PdCrTe3 (R-3)
functional: DFT-r2SCAN
elastic constant C11: 101 GPa
elastic constant C12: 49.0 GPa
elastic constant C13: 53.4 GPa
elastic constant C33: 69.1 GPa
elastic constant C44: 19.6 GPa
elastic constant C14: 1.7 GPa

Cu2C4N2H4SI2 (P-1)
functional: r²SCAN+rVV10
elastic constant C24: -3.4 GPa
elastic constant C25: -0.1 GPa
elastic constant C26: -4.0 GPa
elastic constant C34: -0.6 GPa
elastic constant C35: 1.2 GPa
elastic constant C36: -1.0 GPa

USnBr6 (P-1)
functional: r²SCAN+rVV10
elastic constant C11: 19.5 GPa
elastic constant C12: 12.0 GPa
elastic constant C13: 5.5 GPa
elastic constant C22: 19.7 GPa
elastic constant C23: 4.9 GPa
elastic constant C33: 14.4 GPa

Au4SiP8 (I41/a)
functional: DFT-r2SCAN
elastic constant C16: -3.1 GPa